monoclinic SrHfSiO$_{5}$ [C2/c, no. 15], (100) surface; r2SCAN+rVV10; E$_{vac}$ − E$_{VBM}$: 6.35 eV
tetragonal BaMgI$_{4}$ [I4$_{1}$/a, no. 88], (112) surface; r2SCAN+rVV10; E$_{vac}$ − E$_{VBM}$: 6.53 eV
monoclinic Sr$_{3}$Ta$_{2}$O$_{8}$ [C2/c, no. 15], (110) surface; DFT (r2SCAN); E$_{vac}$ − E$_{VBM}$: 4.70 eV
PaO(BO3) [P-1], (100) surface; DFT (r2SCAN); E$_{vac}$ − E$_{VBM}$: 7.42 eV
BaPdO2 [Cmcm], (110) surface; DFT (r2SCAN); E$_{vac}$ − E$_{VBM}$: 2.41 eV
tetragonal CaCdHfS$_{4}$ [P4$_{1}$22, no. 91], (110) surface; DFT (r2SCAN); E$_{vac}$ − E$_{VBM}$: 5.98 eV
LiCa2ICl3F [P-1], (001) surface; r2SCAN+rVV10; E$_{vac}$ − E$_{VBM}$: 7.39 eV
tetragonal AcVO$_{4}$ [I4$_{1}$/a, no. 88], (001) surface; DFT (r2SCAN); E$_{vac}$ − E$_{VBM}$: 6.74 eV
Ba4As2Te [I-42d], (100) surface; r2SCAN+rVV10; E$_{vac}$ − E$_{VBM}$: 3.72 eV
rock-salt BaO [Fm-3m], (100) surface; DFT (r2SCAN); E$_{vac}$ − E$_{VBM}$: 3.21 eV; vs measured: BaO (Fm-3m): ionisation energy 5 eV (photoemission threshold)
NiAs-type MgTe, (11-24) surface; r2SCAN+rVV10; E$_{vac}$ − E$_{VBM}$: 5.28 eV
monoclinic LiAgMg$_{2}$Pd(PO$_{4}$)$_{2}$(SO$_{4}$) [C2/c, no. 15], (010) surface; r2SCAN+rVV10; E$_{vac}$ − E$_{VBM}$: 6.07 eV